formula & space group & case & method & remark & result \\
\hline
hafnia & Pca2_1, no. 29 & (Si_Hf + C_O) complex, charge -1, spin 1/2, on the O site with 4 Hf at a mean 2.18 Å, about C1 symmetry, nucleus: O with 3 Hf at 2.03 to 2.10 Å, 2.48 Å from the atom with the most spin & PBEsol on HSE06 geometries & this charge is never the stable one; the electron may be partly the host's own & isotropic ¹⁷O hyperfine coupling a -36.6 MHz; axial ¹⁷O hyperfine coupling b (A∥ = a + 2b) -11.2 MHz; quadrupole coupling eQVzz/h of ¹⁷O -1.00 MHz; net spin on the atom (in its Voronoi cell) 0.077 electrons \\
alpha-aluminum oxide & R-3c, no. 167 & (V_Al + C_Al) complex, charge +3, spin 5/2, about C1 symmetry, nucleus: O with 3 Al at 1.86 to 1.94 Å, 8.9 Å from the atom with the most spin, mean of 2 alike & DFT-HSE06 & - & isotropic ¹⁷O hyperfine coupling a -9.53 MHz; axial ¹⁷O hyperfine coupling b (A∥ = a + 2b) -24.1 MHz; quadrupole coupling eQVzz/h of ¹⁷O -13.0 MHz; field-gradient asymmetry η 0.21; net spin on the atom (in its Voronoi cell) 0.774 electrons; net s spin on the atom (in its PAW sphere) 0.012 electrons \\
monoclinic zirconium dioxide & P2_1/c, no. 14 & Pd_Zr center, charge -1, spin 1/2, about C1 symmetry, nucleus: O with 2 Zr at 2.00 to 2.08 Å and 1 Pd at 2.24 Å, 2.24 Å from the atom with the most spin & DFT-HSE06 & - & isotropic ¹⁷O hyperfine coupling a -88.7 MHz; axial ¹⁷O hyperfine coupling b (A∥ = a + 2b) -19.7 MHz; quadrupole coupling eQVzz/h of ¹⁷O -2.97 MHz; field-gradient asymmetry η 0.23; net spin on the atom (in its Voronoi cell) 0.124 electrons; net s spin on the atom (in its PAW sphere) 0.011 electrons \\